- Cs4Pa3US12 [Im-3m]: r2SCAN+rVV10 U-site μ_spin magnitude (incl. SOC) 1.08 Bohr magnetons
- ZnMnSnS4 [Imma]: r2SCAN Mn-site μ_spin magnitude (incl. SOC) 4.29 Bohr magnetons
- Pt3Ag2 [I4/mmm]: r2SCAN Pt-site μ_spin magnitude (incl. SOC) 0.00 Bohr magnetons
- Pd9PtAu2 [P4/mmm]: r2SCAN Pt-site μ_spin magnitude (incl. SOC) 0.42 Bohr magnetons, net spin moment with SOC 2.89 μB per formula unit
- BiNpPuO2 [Cmcm]: r2SCAN Np-site μ_spin magnitude (incl. SOC) 3.05 Bohr magnetons, Pu-site μ_spin magnitude (incl. SOC) 4.11 Bohr magnetons, net spin moment with SOC 8.28 μB per formula unit
- CsK2PtO2 [Pnnm]: r2SCAN+rVV10 Pt-site μ_spin magnitude (incl. SOC) 0.33 Bohr magnetons, O-site μ_spin magnitude (incl. SOC) 0.18 Bohr magnetons, net spin moment with SOC 0.83 μB per formula unit
- Hf2TiSi2 [P4/mbm]: r2SCAN Ti-site μ_spin magnitude (incl. SOC) 0.64 Bohr magnetons
- UIr2Si2 [I4/mmm]: r2SCAN U-site μ_spin magnitude (incl. SOC) 2.08 Bohr magnetons
- CeTe2S [Cmcm]: r2SCAN+rVV10 Ce-site μ_spin magnitude (incl. SOC) 0.96 Bohr magnetons
- AgCuI2Br6 [P-1]: r2SCAN+rVV10 Cu-site μ_spin magnitude (incl. SOC) 0.39 Bohr magnetons
- BiCrO3 [R3m]: r2SCAN+U Cr-site μ_spin magnitude (incl. SOC) 2.37 Bohr magnetons
- NaAmO2(CO3) [P63/mmc]: r2SCAN Am-site μ_spin magnitude (incl. SOC) 3.27 Bohr magnetons, net spin moment with SOC 3.90 μB per formula unit
- Rb2MnNp2Te6 [C2/m]: r2SCAN+rVV10 Mn-site μ_spin magnitude (incl. SOC) 4.39 Bohr magnetons, Np-site μ_spin magnitude (incl. SOC) 3.19 Bohr magnetons, net spin moment with SOC 10.79 μB per formula unit
- CePt3Al5 [Pnma]: r2SCAN Ce-site μ_spin magnitude (incl. SOC) 0.89 Bohr magnetons
- MnRh5Pt2 [I4/mmm]: r2SCAN Mn-site μ_spin magnitude (incl. SOC) 3.65 Bohr magnetons
- Tl3CdMn2F9 [P-3m1]: r2SCAN+U Mn-site μ_spin magnitude (incl. SOC) 4.24 Bohr magnetons
- Ti5Ta2Nb2 [P-1]: r2SCAN Ti-site μ_spin magnitude (incl. SOC) 0.36 Bohr magnetons
- Co2Ni3Ir [Cmmm]: r2SCAN Co-site μ_spin magnitude (incl. SOC) 2.09 Bohr magnetons, Ni-site μ_spin magnitude (incl. SOC) 0.84 Bohr magnetons, Ir-site μ_spin magnitude (incl. SOC) 0.83 Bohr magnetons, net spin moment with SOC 7.10 μB per formula unit
- MnTiTe4 [P2/m]: r2SCAN+rVV10 Mn-site μ_spin magnitude (incl. SOC) 3.69 Bohr magnetons, Ti-site μ_spin magnitude (incl. SOC) 0.17 Bohr magnetons, net spin moment with SOC 3.42 μB per formula unit
- Np2H2SeS [P-3m1]: r2SCAN Np-site μ_spin magnitude (incl. SOC) 3.14 Bohr magnetons
- Sr2EuPaO6 [C2/m]: r2SCAN Eu-site μ_spin magnitude (incl. SOC) 5.91 Bohr magnetons, net spin moment with SOC 5.98 μB per formula unit
- ScPuBr4 [P-1]: r2SCAN+rVV10 Sc-site μ_spin magnitude (incl. SOC) 0.61 Bohr magnetons, Pu-site μ_spin magnitude (incl. SOC) 5.11 Bohr magnetons
- Ni3Pt4In [Pmma]: r2SCAN Ni-site μ_spin magnitude (incl. SOC) 0.92 Bohr magnetons, Pt-site μ_spin magnitude (incl. SOC) 0.21 Bohr magnetons, net spin moment with SOC 3.33 μB per formula unit
- Cu2SnF8 [C2/m]: r2SCAN+U Cu-site μ_spin magnitude (incl. SOC) 0.80 Bohr magnetons